Relaxed structures from a DFT study of the reaction La-O + HBr → La-Br + H-O of one molecule with one La-O bond in amorphous La2O3

They can include metastable forms, forms that only their symmetry keeps from distorting, and reference structures, such as a clean host or a free molecule. Many lattices were held, and may come from another functional. Learned potentials proposed many of the starting structures, and made any amorphous part.

A cell of the film with the gas or its products, at a minimum along the reaction's path (1 Br, 1 H, 42 La and 63 O atoms), relaxed in r2SCAN+rVV10:
107
Lattice="12.0258 0.2305 0.2286 0.2256 12.416 -0.3189 0.2432 -0.3298 12.134" pbc="T T T"
O 0.152 3.005 0.069
O 5.548 1.631 0.155
La 6.456 10.189 0.333
O 4.471 8.83 0.395
O 9.925 1.163 0.504
O 1.687 6.501 0.496
La 2.101 8.874 0.523
La 10.518 9.975 0.718
O 7.773 3.266 0.842
O 9.569 5.372 0.803
O 6.675 5.914 0.852
La 0.111 0.623 1.05
La 3.727 0.439 1.101
O 8.406 9.204 1.33
La 7.651 1.122 1.385
La 2.05 3.742 1.63
La 11.431 6.485 1.617
La 5.01 7.051 1.955
O 2.38 11.332 1.976
O 5.706 11.792 2.01
O 11.935 8.742 2.293
O 11.232 11.627 2.271
La 8.05 4.847 2.692
O 3.495 5.363 2.692
O 2.844 8.467 2.799
O 3.463 2.165 2.895
O 0.697 4.961 3.015
O 0.213 1.843 3.064
O 6.063 8.822 3.142
La 0.72 10.228 3.414
La 4.238 10.257 3.451
O 10.015 6.286 3.619
La 8.091 10.085 3.57
O 8.02 0.066 3.698
O 6.108 6.028 3.935
La 1.852 6.752 3.92
O 6.5 2.969 3.986
O 9.283 3.056 4.051
La 10.273 0.751 4.235
La 5.662 0.786 4.334
La 4.586 4.245 4.402
La 1.919 1.351 4.722
La 11.178 4.245 4.71
O 10.315 10.436 4.869
O 3.839 12.192 4.872
O 6.337 10.959 4.963
O 0.497 12.091 4.977
La 10.456 7.913 5.426
O 0.806 8.714 5.356
La 6.103 7.879 5.535
O 4.056 9.143 5.596
O 3.097 6.075 5.744
O 8.174 8.956 5.761
O 3.403 2.891 5.949
La 7.994 2.876 6.016
O 0.499 2.74 6.063
O 11.889 6.002 6.09
Br 8.337 5.938 6.22
H 6.271 5.04 6.256
O 9.435 1.004 6.407
La 8.186 11.633 6.447
O 6.365 1.122 6.651
O 5.879 4.312 6.771
La 11.698 10.881 6.85
La 4.752 11.174 6.856
La 1.79 4.493 6.962
O 9.894 3.748 7.132
La 2.483 8.181 7.086
La 4.655 2.438 7.911
O 6.055 7.556 7.941
O 10.473 8.006 7.863
La 11.011 1.935 8.015
O 9.756 11.065 8.076
O 0.991 9.685 8.201
O 6.797 10.875 8.211
La 10.708 5.546 8.326
O 3.72 9.758 8.328
O 1.144 6.259 8.583
La 8.454 8.967 8.686
O 2.872 3.685 8.846
O 3.922 0.434 8.9
La 6.635 5.496 8.893
O 0.374 0.217 9.234
O 11.728 3.656 9.536
O 6.157 3.168 9.649
O 8.811 5.911 9.705
La 2.29 11.095 9.705
O 9.5 1.579 9.846
La 12.005 8.392 9.877
La 4.922 8.478 9.939
La 6.093 0.092 10.243
La 1.664 2.211 10.269
O 4.939 6.001 10.333
La 10.27 11.909 10.258
O 2.56 8.081 10.375
La 2.676 5.591 10.486
O 9.944 9.495 10.451
O 7.186 8.374 10.663
O 4.995 10.996 11.036
O 0.573 10.254 11.301
O 8.021 11.666 11.403
La 10.142 3.076 11.594
O 2.207 0.411 11.734
O 3.388 3.505 11.737
La 8.688 6.859 11.836
La 5.807 3.596 11.852
O 11.085 7.466 11.886
